First-principles data

When a Ga atom (bonded to 4 O at 1.80 to 1.94 Å) in amorphous In-Ga-O with In:Ga = 1:1 (defect-free, melt-quenched sample 5) is calculated with HSE06 on r²SCAN geometries (remark: such values missed their lab check; a learned potential made the glass), the quadrupole coupling C_Q of ⁷¹Ga is -28.8 MHz.
We ran r²SCAN+rVV10 on a loss peak (mostly the Ge-H stretch of GeH bonded to three Ge; the lower in wavenumber of 2 such) in the infrared difference spectrum (after less before, reacting groups only, field normal to the surface, 20 cm-1 line width) of the step B2H6(g) → BH3* + BH3(g) (at two bonded surface atoms (bare Ge and bare Ge)) on otherwise H-covered Ge(110) (1.4 nm² cell) (remark: not checked against measurements; the product may have lower forms) and found that its infrared intensity lost (per cell, as that of one line of the same height) is 17 km/mol.
When interstitial O near the interface of amorphous HfO2 on amorphous SiO2 (4.0 Å into the amorphous SiO2 from interface 1, bonded to 2 O at charge +2, bonded to 3 Hf at charge -2, Fermi level at the VBM of amorphous HfO2, against O2 molecules) is calculated with HISS (remark: one site in one model; the defect moves or rebonds away from this site; not checked against measurements), the formation energy (charge 0) is 1.45 eV.
When an O atom (neighbours Ga at 1.88 Å (which has 4 O), Ga at 1.99 Å (4 O), Zn at 2.11 Å (4 O), Ga at 2.12 Å (4 O); 3.59 Å from the defect) at interstitial H (charge -1; as H on metal; nearest metals Ga at 1.6 Å, In at 2.1 Å, Zn at 2.9 Å, Zn at 3.4 Å and Zn at 3.4 Å) in amorphous 1:2:1 indium-gallium-zinc oxide is calculated with LAK on r²SCAN geometries (remark: such values missed their lab check; a learned potential made the glass; usually not the lowest form at this charge; includes a lasting rearrangement of the glass), the quadrupole coupling C_Q of ¹⁷O is 2.47 MHz and the field-gradient asymmetry η is 0.62.
When Al on Ga's site next to B on Ga's site in wurtzite GaN (P63mc) (charge +1, spin 1/2, about Cs symmetry, nucleus: Al with 4 N at 1.88 to 1.89 Å, part of the defect, 1.89 Å from the atom with the most spin) is calculated with PBEsol on HSE06 geometries, the quadrupole coupling eQVzz/h of ²⁷Al is 3.64 MHz and the net spin on the atom (in its Voronoi cell) is 0.001 electrons.
We ran HSE06 ΔSCF on r²SCAN geometries on an O atom (neighbours Ga at 1.85 Å (which has 5 O), Ga at 1.92 Å (4 O), Ga at 1.96 Å (4 O); 2.35 Å from the defect) at an O vacancy holding one H (charge -1; as H on metal; the missing O was bonded to 3 Ga; nearest metals Ga at 1.5 Å, Ga at 1.7 Å, Ga at 2.0 Å, Ga at 3.1 Å and Ga at 3.3 Å) in a-Ga2O3 (remark: not checked against measurements; a learned potential made the glass; metals trap two of the electrons; without the cell's charged background, about 0.2 eV higher per unit of positive charge) and found that its core-level O 1s binding-energy shift (relative to its element's mean in the defect-free film) is -0.52 eV.
We ran DD-r²SCAN on F on Te's site in zinc-blende CdTe (F-43m) (net spin 1 μB at charge 0 and 0 μB at charge -1) (remark: one charge is never the lowest (negative U); it has rearranged away from the named sites; one vibration describes it poorly; such values missed their lab check) and found that its Huang Rhys factor (charge 0, from the geometry of charge -1) is 76, its effective phonon energy (charge 0, along the 0/-1 configuration coordinate) is 7 meV, its Huang Rhys factor (charge -1, from the geometry of charge 0) is 58, its effective phonon energy (charge -1, along the 0/-1 configuration coordinate) is 12 meV and its emission width at 0 K (hole capture at charge -1) is 0.14 eV.
When an NbOI2-type monolayer of NbOCl2 (at -2% biaxial strain, relaxed from a polar start) is calculated with r²SCAN+rVV10 (remark: this method missed its lab check; it has no polar well), the polar displacement of the metals along the metal-oxygen chain axis is 0.001 Å.
We ran RPBE//rev-vdW-DF2 on the reaction Ru(C6H6)(chd)* → Ru(cyclo[CH2CHCHCHCHCH])(C6H6)* + H* on Al/Ru-terminated RuAl(110) (chd: 1,3-cyclohexadiene) (remark: the barrier may be too low, as DFT didn't follow the whole path; the reactant is unbound in this method, so this means little) and found that its activation barrier from the adsorbed reactant is 0.54 eV.
When a surface Ti atom (bonded to 3 N, and to 3 O of the adsorbate; 0.1 Å above the adsorbate-free surface's top heavy atom) beside reacted RuO4 (split into Ru (on Ti) and 4 × O (on Ti)) on bare TiN(111), ending in Ti (adsorption density 1.08 nm⁻²) is calculated with r²SCAN ΔSCF on r²SCAN+rVV10 geometries (remark: its lab check passed, but had no case like this; its calibration, in a metal, may not carry over; other products may be lower), the core-level Ti 2p3/2 binding energy (from the Fermi level, calibrated to one measured line) is 455.35 eV.
When an additional rhodium atom in an amorphous Si-rich SiN:H matrix with 13 atomic percent hydrogen (charge state 0, averaged over the lowest-energy site in each cell) is calculated with r²SCAN+rVV10 on r²SCAN geometries (remark: not checked against measurements; the glass is a bond-switching model), the solution energy (against bulk Rh) is 0.53 eV and the solution energy (against a free Rh atom) is -5.25 eV.
We ran rev-vdW-DF2 on the reaction Rh(hfac)(CO)2* → Rh(hfac)(CO)* + CO* on Rh(211) precovered with 10.1 H per nm² (1.78 nm² cell, hfac: hexafluoroacetylacetonate) and found that its Rh-C distance in the transition state (breaking bond) is 2.54 Å, its magnitude of the transition state's imaginary frequency (rigid slab) is 80 cm-1, its net Bader charge on the adsorbate in the transition state is -1.06 e and its zero-point correction to the forward barrier is -0.01 eV.